Calculated properties

Formula; Space group; System; Functional; Remark; Result
baddeleyite-type hafnium dioxide; -; Sn_{Hf}–Al_{Hf}, charge 0, spin 1/2, about C1 symmetry, nucleus: O with 1 Sn at 2.04 Å and 2 Hf at 2.07 to 2.17 Å, 2.77 Å from the atom with the most spin; DD-PBE0 on HSE06 geometries; a lower, rearranged state exists; "isotropic ¹⁷O hyperfine coupling a -5.69 MHz; axial ¹⁷O hyperfine coupling b (A∥ = a + 2b) -6.02 MHz; quadrupole coupling eQVzz/h of ¹⁷O -4.06 MHz; net spin on the atom (in its Voronoi cell) 0.032 electrons"
alpha-aluminium oxide; No. 167; Ni_{Al}, charge 0, spin 1/2, about C1 symmetry, nucleus: O with 3 Al at 1.84 to 1.94 Å and 1 Ni at 1.94 Å, 1.94 Å from the atom with the most spin; r2SCAN on HSE06 geometries; in a test radical the isotropic part was over 25% off the all-electron value; "isotropic ¹⁷O hyperfine coupling a -39.1 MHz; axial ¹⁷O hyperfine coupling b (A∥ = a + 2b) -8.67 MHz"
monoclinic gallia; -; Zn_{Ga}–Al_{Ga}, charge +1, spin 1, on the Ga site with 4 O at a mean 1.84 Å and the Ga site with 6 O at a mean 2.00 Å, about C1 symmetry, nucleus: O with 3 Ga at 1.87 to 2.03 Å, 3.91 Å from the atom with the most spin; DD-PBE0 on HSE06 geometries; -; "isotropic ¹⁷O hyperfine coupling a -28.9 MHz; axial ¹⁷O hyperfine coupling b (A∥ = a + 2b) -20.6 MHz; quadrupole coupling eQVzz/h of ¹⁷O 1.12 MHz; net spin on the atom (in its Voronoi cell) 0.242 electrons"
ZrSiO4; I41/amd; N on O's site next to P on Si's site, charge +1, spin 1/2, about Cs symmetry, nucleus: O with 1 P at 1.54 Å and 2 Zr at 2.24 to 2.37 Å, 2.65 Å from the atom with the most spin, mean of 2 alike; PBEsol on HSE06 geometries; -; "isotropic ¹⁷O hyperfine coupling a -1.68 MHz; axial ¹⁷O hyperfine coupling b (A∥ = a + 2b) -6.87 MHz; quadrupole coupling eQVzz/h of ¹⁷O -4.74 MHz; net spin on the atom (in its Voronoi cell) 0.039 electrons"
cubic yttrium(III) oxide; -; V_{O}–Al_{Y}, charge +1, spin 1/2, on the Y site with 6 O at a mean 2.28 Å, about C1 symmetry, nucleus: O with 4 Y at 2.21 to 2.35 Å, 2.21 Å from the atom with the most spin; DD-PBE0 on HSE06 geometries; -; "isotropic ¹⁷O hyperfine coupling a -18.8 MHz; axial ¹⁷O hyperfine coupling b (A∥ = a + 2b) -4.33 MHz; net spin on the atom (in its Voronoi cell) 0.068 electrons"
monoclinic zirconium oxide; -; Os_{Zr}, charge +2, spin 1, about C1 symmetry, nucleus: O with 1 Os at 2.09 Å, 3 Zr at 2.23 to 2.34 Å and 2 O at 2.38 to 2.39 Å, 2.09 Å from the atom with the most spin; PBEsol on HSE06 geometries; -; "isotropic ¹⁷O hyperfine coupling a 0.16 MHz; axial ¹⁷O hyperfine coupling b (A∥ = a + 2b) 2.33 MHz; quadrupole coupling eQVzz/h of ¹⁷O -5.74 MHz; net spin on the atom (in its Voronoi cell) 0.020 electrons"
ordered Hf0.5Zr0.5O2; No. 7; Y_{Zr}–F_{O}, polar orthorhombic phase, Hf and Zr in alternate (001) planes, charge +1, spin 1/2, on the O site with 1 Hf and 2 Zr at a mean 2.11 Å, about C1 symmetry, nucleus: O with 2 Hf at 2.09 to 2.13 Å and 1 Zr at 2.19 Å, 2.7 Å from the atom with the most spin; hybrid DFT (HSE06); a lower, rearranged state exists; "isotropic ¹⁷O hyperfine coupling a -7.43 MHz; axial ¹⁷O hyperfine coupling b (A∥ = a + 2b) -7.74 MHz; quadrupole coupling eQVzz/h of ¹⁷O 0.84 MHz; field-gradient asymmetry η 0.53; net spin on the atom (in its Voronoi cell) 0.043 electrons; net s spin on the atom (in its PAW sphere) 0.001 electrons"
low quartz (silicon dioxide); -; Zr_{Si}–Zr_{Si}, charge -1, spin 1/2, about C1 symmetry, nucleus: O with 1 Si at 1.59 Å and 1 Zr at 1.97 Å, 4.64 Å from the atom with the most spin; PBEsol on HSE06 geometries; a lower, rearranged state exists; "isotropic ¹⁷O hyperfine coupling a -16.2 MHz; axial ¹⁷O hyperfine coupling b (A∥ = a + 2b) -3.33 MHz; quadrupole coupling eQVzz/h of ¹⁷O -2.59 MHz; net spin on the atom (in its Voronoi cell) 0.023 electrons"
magnesia; No. 225; Pt_{Mg}, charge +1, spin 1/2, about D4h symmetry, nucleus: O with 5 Mg at 2.02 to 2.11 Å and 1 Pt at 2.26 Å, 2.26 Å from the atom with the most spin, mean of 2 alike; DD-PBE0 on HSE06 geometries; -; "isotropic ¹⁷O hyperfine coupling a -102 MHz; axial ¹⁷O hyperfine coupling b (A∥ = a + 2b) -26.7 MHz; quadrupole coupling eQVzz/h of ¹⁷O -2.84 MHz; net spin on the atom (in its Voronoi cell) 0.156 electrons"
rutile germanium oxide; -; Si_{Ge}–As_{Ge}, charge 0, spin 1/2, about C2v symmetry, nucleus: O with 3 Ge at 1.88 to 1.90 Å, 4.34 Å from the atom with the most spin, mean of 2 alike; DD-PBE0 on HSE06 geometries; this charge is never the stable one; "isotropic ¹⁷O hyperfine coupling a -19.1 MHz; axial ¹⁷O hyperfine coupling b (A∥ = a + 2b) -1.30 MHz; quadrupole coupling eQVzz/h of ¹⁷O 8.01 MHz; net spin on the atom (in its Voronoi cell) 0.009 electrons"
rutile titania; No. 136; H_{i}–Mg_{Ti}, charge 0, spin 1/2, about C1 symmetry, nucleus: O with 3 Ti at 1.93 to 1.99 Å, 2.72 Å from the atom with the most spin; DD-PBE0 on HSE06 geometries; this charge is never the stable one; "isotropic ¹⁷O hyperfine coupling a -7.24 MHz; axial ¹⁷O hyperfine coupling b (A∥ = a + 2b) -6.62 MHz; quadrupole coupling eQVzz/h of ¹⁷O 1.61 MHz; net spin on the atom (in its Voronoi cell) 0.038 electrons"
c-indium sesquioxide; -; V_{In}–Hf_{In}, charge -1, spin 1/2, on the In site with 6 O at a mean 2.18 Å and the In site with 6 O at a mean 2.19 Å, about C1 symmetry, nucleus: O with 4 In at 2.14 to 2.27 Å, 2.67 Å from the atom with the most spin; DD-PBE0 on HSE06 geometries; this charge is never the stable one; "isotropic ¹⁷O hyperfine coupling a -3.54 MHz; axial ¹⁷O hyperfine coupling b (A∥ = a + 2b) -7.61 MHz; quadrupole coupling eQVzz/h of ¹⁷O 1.67 MHz; net spin on the atom (in its Voronoi cell) 0.039 electrons"